Simulation summary

Task: estimate the r2SCAN+rVV10 result for NbBiS2 (space group P-6m2).
Answer: minimum plasma frequency over all directions 1.49 eV, plasma frequency maximized over polarization directions 6.34 eV, Fermi velocity (RMS average) 12.31 10⁵ m/s, ρ_0λ 23.3 10⁻¹⁶ Ω m², ρλ along the best axis 16.4 10⁻¹⁶ Ω m² and resistivity times electron mean free path along the axis where the product is largest 140.5 10⁻¹⁶ Ω m²

Q: What does DFT (r2SCAN) give for PtIrLi2 (space group P-6m2)?
A: The minimum plasma frequency over all directions is 0.86 eV, the plasma frequency maximized over polarization directions is 8.47 eV, the Fermi velocity (RMS average) is 7.14 10⁵ m/s and the resistivity times electron mean free path along the axis where the product is largest is 251.4 10⁻¹⁶ Ω m².

Task: estimate the DFT (r2SCAN) result for Bi6NiBr (space group Cm).
Answer: minimum plasma frequency over all directions 0.73 eV, plasma frequency maximized over polarization directions 3.53 eV, Fermi velocity (RMS average) 4.62 10⁵ m/s, ρ_0λ 50.9 10⁻¹⁶ Ω m², ρλ along the best axis 18.9 10⁻¹⁶ Ω m² and resistivity times electron mean free path along the axis where the product is largest 371.8 10⁻¹⁶ Ω m²

Q: What does DFT-PBE give for Nb2NaPTe2 (space group P-3m1)?
A: The minimum plasma frequency over all directions is 0.16 eV, the plasma frequency maximized over polarization directions is 2.03 eV, the Fermi velocity (RMS average) is 2.59 10⁵ m/s, the ρ_0λ is 54.8 10⁻¹⁶ Ω m², the ρλ along the best axis is 36.7 10⁻¹⁶ Ω m² and the transport spin polarization (negative if minority spins dominate) is 0.0 %.